First-principles data

According to HSE06 ΔSCF on r2SCAN+rVV10 geometries, a surface Si atom (bonded to 3 N, and to Cl of the adsorbate; 0.4 Å above the adsorbate-free surface's top heavy atom; Si-N 1.68 to 1.76 Å, Si-adsorbate Cl 2.05 Å) beside reacted SiCl4 (split into Cl2Si (on N) and 2 × Cl (on Si)) on bare β-Si3N4(10-10) (coverage 0.76 per nm²) (remark: its lab check passed, but had no case like this; other products may be lower) has a core-level Si 2p3/2 binding energy (from the vacuum level of the adsorbate-free surface, calibrated to one measured line) of 108.37 eV and a core-level Si 2p3/2 binding-energy shift (relative to the substrate's own line) of 0.94 eV. According to optB88-vdW//rev-vdW-DF2, the elementary step cyclo[CH(SiI2)CHCHCHCH]* → cyclo[CH(SiI)CHCHCHCH]* + I* on ZrSi2(021) with Si termination (lattice setting c < a < b) (remark: the same calculation in rev-vdW-DF2 missed its lab check; the saddle is mainly another motion than the bond's breaking) has an activation barrier from the adsorbed reactant of 0.13 eV. According to r2SCAN meta-GGA, a Ga atom (with a share of the trapped electrons; neighbours O at 1.89, 1.91 and 1.92 Å; nearest metal Zn at 2.45 Å; 3.36 Å from the defect) at interstitial H (charge -1; as a hydroxyl; nearest metals Zn at 2.5 Å, Zn at 2.6 Å, Ga at 2.7 Å, In at 2.9 Å and Zn at 3.0 Å) in amorphous In-Ga-Zn oxide (In:Ga:Zn = 1:1:2) (remark: a learned potential made the glass; metals trap two of the electrons, and in HSE06 such forms are almost never as stable as charge +1; includes a lasting rearrangement of the glass) has a gain of s electrons in the atom's sphere (relative to the same atom without the defect) of 0.11. At the r2SCAN+rVV10 level, one adsorbed Au atom on an Nb(100) substrate shows a distance to the nearest Nb atom (at its lowest site) of 2.83 Å, a height above the clean surface's outermost atom (at its lowest site) of 1.80 Å, a Bader charge (at its lowest site) of -0.93 e and a magnitude of its Hirshfeld spin moment (at its lowest site) of 0.00 μB. At the r2SCAN+rVV10 level, the reaction 1/2 S2(g) → S(surface) on clean Rh(100) surface after uptake of 10.5 S atoms/nm² (1.15 nm² cell) (remark: this method missed its lab check; a rebuilt layer, which a real surface needn't reach; its electronic state is in doubt; r2SCAN+rVV10's magnetism here may be an artefact) shows a mean reaction energy (from zero up to this coverage) of -2.86 eV and a mean reaction energy (from 7.0 per nm² up to this coverage) of -0.99 eV. At the optB88-vdW//rev-vdW-DF2 level, adsorbed BH3 on Ru(0001) with preadsorbed B at 23.6 atoms/nm² (1.02 nm² cell) (remark: the same calculation in rev-vdW-DF2 missed its lab check on clean surfaces; the surface itself rearranges; the layer rearranges into a lower form than its reference; the search may have missed a lower arrangement of the layer) shows an adsorption energy (negative if bound) of -1.81 eV and a change in adsorption energy from the clean surface (positive if weaker) of 0.95 eV. At the r2SCAN meta-GGA level, an O atom (bonded to 1 In and 2 Ga; 3.61 Å from the defect) at an O vacancy holding one H (charge +1; as H on metal; the missing O was bonded to 1 In and 2 Ga; nearest metals Ga at 2.0 Å, In at 2.1 Å, Ga at 2.2 Å, Ga at 3.1 Å and In at 3.6 Å) in amorphous In-Ga-Zn oxide (In:Ga:Zn = 1:4:1) (remark: such values missed their lab check; a learned potential made the glass) shows a quadrupole coupling C_Q of ¹⁷O of 4.59 MHz and a field-gradient asymmetry η of 0.67. According to r2SCAN meta-GGA, an As dangling bond (backed by two Ga and one As) with Se in place of the As near the interface of Al2O3 on As-terminated GaAs(001) (1.2 Å into the GaAs from interface 2, the lower As-terminated (001) face of GaAs against Al2O3) (remark: one site in one model; the same calculation in HSE06 missed its lab check) has a transition level above valence band of GaAs (0/-1) of 0.67 eV and a transition level above valence band of GaAs (-1/-2) of 0.79 eV.